Within DFT (r2SCAN), a neutral Co vacancy in SrCo3B2 in P6/mmm (36-atom cell) is found to have a mean outward shift of the defect site's first shell of neighbours of 0.001 Å and a largest shift of a host atom of 0.100 Å.
Within DFT (r2SCAN), a neutral Al vacancy (VAl) (next to 1 P and 3 Sb) in Al4 As1 P1 Sb2 in R3m, rhombohedral (32-atom cell) is found to have a mean outward shift of the defect site's first shell of neighbours of -0.203 Å and a largest shift of a host atom of 0.296 Å.
Within DFT (r2SCAN), a neutral Pd vacancy (site 2 of 5) in CrPd14Ga in P4/mmm (32-atom cell) is found to have a mean outward shift of the defect site's first shell of neighbours of -0.036 Å and a largest shift of a host atom of 0.044 Å.
A neutral Cu vacancy (VCu) (next to 2 Ag, 6 Co and 4 Cu) in Ag2 Co3 Cu3 in Cm, monoclinic (24-atom cell) was studied in DFT (PBEsol), where its mean outward shift of the defect site's first shell of neighbours equals -0.034 Å and its largest shift of a host atom equals 0.096 Å.
A neutral Pd vacancy (next to 3 Si) in Sr3Pd3Si in P-1 (28-atom cell) was studied in DFT (r2SCAN), where its mean outward shift of the defect site's first shell of neighbours equals 0.039 Å and its largest shift of a host atom equals 0.217 Å.
Within DFT (r2SCAN), a neutral Rh-on-Ir antisite defect (RhIr) in Ir1 Rh9 Ti2 in P4/mmm, tetragonal (48-atom cell) is found to have a mean outward shift of the defect site's first shell of neighbours of 0.005 Å and a largest shift of a host atom of 0.013 Å.
Within DFT (r2SCAN), a neutral In vacancy (VIn) (site 6 of 7) in Al1 As2 In7 P6 in R3m, rhombohedral (48-atom cell) is found to have a mean outward shift of the defect site's first shell of neighbours of -0.347 Å and a largest shift of a host atom of 0.380 Å.
A neutral Fe vacancy (VFe) in Fe1 Pd1 Si2 Y1 in I-4m2, tetragonal (25-atom cell) was studied in DFT (r2SCAN), where its mean outward shift of the defect site's first shell of neighbours equals 0.036 Å and its largest shift of a host atom equals 0.043 Å.